Calculated properties

MgAu(110) grown on KNdTe$_2$(10$\bar{1}$4) by r²SCAN+rVV10 (remark: this method failed a lab check: work of separation) -> W$_{sep}$ 0.864 J m⁻²
NiAl(110)/rock salt-structured HfC(001) stack by r²SCAN+rVV10 -> W$_{sep}$ 2.36 J m⁻², adhesion work (no more than twice the surface energy of the metal) 2.36 J m⁻², equilibrium contact angle 79.5 °, interface spacing 2.22 angstrom
Ta(110) grown on hexagonal La(0001) by r²SCAN+rVV10 -> W$_{sep}$ 2.85 J m⁻², shortest distance across the interface 3.00 angstrom, contact potential difference 1.60 eV
SnO(001) grown on HfSe$_3$(001) by r²SCAN+rVV10 -> W$_{sep}$ 0.248 J m⁻², shortest distance across the interface 3.92 angstrom, interface dipole (ID) -0.299 eV
Sn(100) grown on HfIr$_3$(110), coincidence cell 4 by r²SCAN+rVV10 -> W$_{sep}$ 3.80 J m⁻², shortest distance across the interface 2.63 angstrom, contact potential difference -0.682 eV
MnPt(001) grown on ZnTe(100) by r²SCAN+rVV10 (remark: this method failed a lab check: work of separation) -> W$_{sep}$ 1.87 J m⁻²
MgB$_2$(10$\bar{1}$1) grown on CuAl(11$\bar{2}$) by r²SCAN+rVV10 -> W$_{sep}$ 2.49 J m⁻², shortest distance across the interface 2.14 angstrom, contact potential difference -0.781 eV
Cu$_2$ZnSnS$_4$(100) grown on tetragonal ZrO$_2$(100) by r²SCAN+rVV10 -> W$_{sep}$ 0.524 J m⁻², shortest distance across the interface 1.66 angstrom, interface dipole (ID) 1.73 eV
Si(100) grown on PbSe(100) by r²SCAN+rVV10 -> W$_{sep}$ 0.988 J m⁻², shortest distance across the interface 2.29 angstrom, interface dipole (ID) 0.506 eV
PtCoO$_2$(01$\bar{1}$2) grown on InS(101) by r²SCAN+rVV10 (remark: this method failed a lab check: work of separation) -> W$_{sep}$ 0.914 J m⁻²
ZnV$_2$O$_6$(10$\bar{1}$) grown on Al$_5$C$_3$N(0001) by r²SCAN+rVV10 -> W$_{sep}$ 1.07 J m⁻², shortest distance across the interface 1.88 angstrom, interface dipole (ID) 1.04 eV
Rh$_2$P(100) grown on ZrSi(010) by r²SCAN+rVV10 -> W$_{sep}$ 6.21 J m⁻², shortest distance across the interface 2.38 angstrom, contact potential difference 0.278 eV
Nb$_3$Au(100) grown on Sr$_2$Sn(100) by r²SCAN+rVV10 (remark: this method failed a lab check: work of separation) -> W$_{sep}$ 1.96 J m⁻²
Zr$_3$Al$_3$C$_5$(0001) grown on Er(10$\bar{1}$0) by r²SCAN+rVV10 -> W$_{sep}$ 2.82 J m⁻², shortest distance across the interface 2.76 angstrom, contact potential difference -0.765 eV
YP(100) grown on CuAu$_3$(100) by r²SCAN+rVV10 -> W$_{sep}$ 1.80 J m⁻², shortest distance across the interface 2.61 angstrom, contact potential difference -0.929 eV
GaP(110) grown on KMgH$_3$(110) by r²SCAN+rVV10 -> W$_{sep}$ 1.18 J m⁻², shortest distance across the interface 1.68 angstrom, interface dipole (ID) 1.56 eV
NaInS$_2$(10$\bar{1}$1) grown on InS(010) by r²SCAN+rVV10 -> W$_{sep}$ 0.701 J m⁻², shortest distance across the interface 2.54 angstrom, interface dipole (ID) -1.72 eV
Ta(110) grown on ScAuSn(110) by r²SCAN+rVV10 (remark: this method failed a lab check: work of separation) -> W$_{sep}$ 3.68 J m⁻²
Fm-3m Ag(111) on P63/mmc Ti3Al(0001) by r²SCAN+rVV10 -> W$_{sep}$ 3.18 J m⁻², shortest distance across the interface 2.80 angstrom, contact potential difference 0.187 eV
Re(10$\bar{1}$0) grown on BaGeO$_3$(001), coincidence cell 2 by r²SCAN+rVV10 (remark: this method failed a lab check: work of separation) -> W$_{sep}$ 1.52 J m⁻²
RbI(100) grown on SrTiO$_3$(110) by r²SCAN+rVV10 -> W$_{sep}$ 0.309 J m⁻², shortest distance across the interface 2.84 angstrom, interface dipole (ID) -0.618 eV
Ni(111)/Si-ended X1 oxyorthosilicate-structured La$_2$SiO$_5$(010) stack by r²SCAN+rVV10 (remark: this method failed a lab check: a work of adhesion's change between two substrates) -> W$_{sep}$ 1.09 J m⁻², adhesion work (no more than twice the surface energy of the metal) 1.09 J m⁻², equilibrium contact angle 124 °
Ag(111)/rock salt-structured NaCl(001) stack by r²SCAN+rVV10 (remark: this method failed a lab check: a work of adhesion's change between two substrates) -> W$_{sep}$ 0.370 J m⁻², adhesion work (no more than twice the surface energy of the metal) 0.373 J m⁻², equilibrium contact angle 134 °
Ba$_3$P$_4$(110) grown on InP(110) by r²SCAN+rVV10 -> W$_{sep}$ 0.695 J m⁻², shortest distance across the interface 2.56 angstrom, interface dipole (ID) -1.44 eV